formula & symmetry & system & method & remark & result & experiment \\
\hline
Lu2GeI2 & R-3m & - & vdW-DF3-opt2 & - & calculated energy band gap 0.09 eV & - \\
orthorhombic lanthanum tantalate & - & - & HSE06 with spin-orbit coupling & - & fraction of the CBM spin texture along a single axis (HSE06) 70 %; conduction-band-edge spin splitting calculated with HSE06 46 meV; HSE06 Rashba coefficient α$_R$ at the CBM 0.46 eV Å; overall uniaxial spin fraction at the conduction band minimum in HSE06 70 % & - \\
CaRhBN & P4/nmm & - & DFT (r2SCAN) & - & heat of formation -1.01 eV atom⁻¹ & - \\
orthorhombic NiK$_2$Te & Amm2 & no spin & r2SCAN+rVV10 & - & volume per atom 29.7 Å³/atom & - \\
orthorhombic rubidium metasilicate & Cmcm & - & DFT (r2SCAN) & - & ε$_∞$ 2.48; frequency of the lowest-lying optic mode at the zone centre 70 cm⁻¹; max. Gamma-point phonon frequency (incl. LO/TO splitting) 1081 cm⁻¹; average polar-mode frequency ⟨ω⟩ 149 cm⁻¹ & - \\
Li2Sr2H5Cl & P4mm & - & DFT (r2SCAN) & - & volume per atom 14.5 Å³/atom & - \\
rhombohedral IrBiBr$_6$ & R3 & - & optB86b-vdW & - & magnetic moment 0.00 μB/atom & - \\
orthorhombic Pb$_2$Cd$_2$TbNa$_3$ & Fmm2 & - & DFT (r2SCAN) & - & heat of formation -0.29 eV atom⁻¹ & - \\
orthorhombic PtNa$_2$H$_3$ & Immm & - & DFT (PBEsol) & - & volume per atom 12.6 Å³/atom & - \\
rhombohedral NbTaC$_2$ & R3m & - & DFT (r2SCAN) & - & volume per atom 11.4 Å³/atom & - \\
K3GaP2 & Ibam & temperature: 300 & DFT (PBEsol) & - & κ$_L$ in the highest-conductivity direction (BTE, PBEsol, 300 K) 1.36 W m-1 K-1; PBEsol Boltzmann-transport lattice thermal conductivity κ$_l$ along the lowest-κ direction at room temperature 0.91 W m-1 K-1; κ$_L$,max/κ$_L$,min at room temperature from the PBEsol phonon BTE 1.50; average lattice thermal conductivity of the isotopically pure crystal at room temperature (BTE, PBEsol) 1.12 W m-1 K-1; PBEsol-BTE average phonon linewidth normalized by frequency at room temperature 3.8 %; PBEsol BTE phonon MFP at 50% thermal conductivity accumulation at room temperature 11.6 nm & - \\
Cs2TlAsI6 & R-3 & - & r2SCAN+rVV10, averaged at 300 K & - & avg. m$_h$* 0.11 m₀ & - \\
monoclinic Cu$_2$Pt$_4$Rh$_3$ & C2/m & - & r2SCAN+rVV10 & - & density ρ 16.18 g/cm3; E$_{compound}$ − E$_{competing}$ phases 52 meV/atom; crystal binding energy relative to isolated atoms 5.63 eV atom⁻¹; N(E$_F$) 1.27 per eV per atom & - \\
ZrNi2Zn & Fm-3m & - & derived from r2SCAN and from harmonic phonons (PBEsol) & - & harmonic heat capacity at 298 K by PBEsol, per volume 2.85 MJ/(m³·K) & - \\
UO2(SO4) & P42/m & - & DFT (r2SCAN) & - & density ρ 4.77 g/cm3; crystal binding energy relative to isolated atoms 5.52 eV atom⁻¹ & UO2(SO4) (phase not stated): density = 5.24 g/cm³ \\
orthorhombic CrLiF$_4$ & Cmmm & - & derived from harmonic phonons (r2SCAN+U, with PBEsol+U's Born charges) & - & harmonic volumetric heat capacity at 298 K (r2SCAN+U) 3.12 MJ/(m³·K) & - \\
1T-Lu$_2$CCl$_2$ & - & - & G0W0 from r2SCAN (with r2SCAN's spin-orbit coupling added) & - & calculated spin-orbit-corrected G0W0 minimum direct gap 1.95 eV; calculated energy difference between the lowest direct and fundamental quasiparticle gaps (G₀W₀ including spin–orbit coupling) 0.10 eV & - \\
triclinic TaI$_3$F$_6$ & P1 & - & r2SCAN+rVV10 & - & heat of formation -2.27 eV atom⁻¹ & - \\
cubic double perovskite MoCaBa$_2$O$_6$ & - & - & hybrid DFT (HSE06) & - & calculated minimum direct band gap 3.59 eV; density ρ 5.73 g/cm3; E$_{compound}$ − E$_{competing}$ phases -37 meV/atom & - \\
cubic BaSbO$_3$ & Fm$\bar{3}$m & - & DFT (r2SCAN) & - & electron effective mass m* 0.29 m₀ & - \\
tetragonal Ru$_2$LaAs$_2$ & I4/mmm & - & DFT (r2SCAN) & - & intrinsic (phonon-limited) resistivity along the easy transport direction at room temperature 43.53 μΩ cm; electrical resistivity anisotropy ratio (max/min) 3.81; phonon contribution to the resistivity at 77 K (Ziman formula, r2SCAN meta-GGA) 19.88 μΩ cm; r2SCAN phonon-limited TCR at room temperature 0.34 % per K; electron transport lifetime τ$_{tr}$ at room temperature (Drude model, r2SCAN) 3.2 fs; ħω_p (r²SCAN) 4.20 eV & - \\
rhombohedral Ba$_2$NI & R$\bar{3}$m & - & DD-r2SCANH with spin-orbit coupling & - & calculated energy band gap 2.36 eV & - \\
monoclinic samarium niobate & - & - & DFT (r2SCAN) & 4f moments left out & magnetic moment 0.00 μB/atom & - \\
cubic LaCs$_2$IO$_6$ & Fm$\bar{3}$m & - & hybrid DFT (HSE06) & - & heat of formation -1.58 eV atom⁻¹ & - \\
tetragonal perovskite PTO & - & temperature: 300, bands: hse06, carriers: holes, doping: 19 & r2SCAN's bands fitted to HSE06's (with spin-orbit coupling) & - & electronic band gap used (HSE06 hybrid functional, spin-orbit effects included) 3.19 eV & - \\
MgMoTe2Cl2 & P3m1 & - & DFT (r2SCAN) & - & minimum energy separation to the next conduction band for states near the CBM 0.87 eV; minimum splitting between the top two valence bands near the VBM 1.70 eV; avg. in-plane m$_h$* from r2SCAN 0.75 m₀ & - \\
monoclinic Ti$_2$HoNaO$_6$ & Pm & - & DFT (r2SCAN) & - & density ρ 5.77 g/cm3; E$_{compound}$ − E$_{competing}$ phases 26 meV/atom & - \\
ThIrBeSi2 & I4mm & - & linear response in PBEsol & - & EPC constant λ 0.38 & - \\
trigonal Nb$_2$Hg$_3$Li$_3$O$_4$ & P$\bar{3}$m1 & - & isotropic Eliashberg theory in r2SCAN & - & r2SCAN-based critical temperature within the isotropic Migdal–Eliashberg formalism 0.3 K & - \\
tetragonal Cu$_8$BaAs$_4$ & I4/m & - & r2SCAN+rVV10 & - & density ρ 7.45 g/cm3; E$_{compound}$ − E$_{competing}$ phases -17 meV/atom; crystal binding energy relative to isolated atoms 3.93 eV atom⁻¹; N(E$_F$) 0.30 per eV per atom & - \\
hexagonal TlCaLi & P$\bar{6}$m2 & - & r2SCAN, for the best-conducting or the mean polarisation & - & lowest plasmon excitation energy (polarization-averaged or polarized along the best-conducting direction) 4.57 eV & - \\
Li4Mg2ON2 & P3m1 & - & hybrid DFT (HSE06) & - & calculated minimum direct band gap 2.15 eV & - \\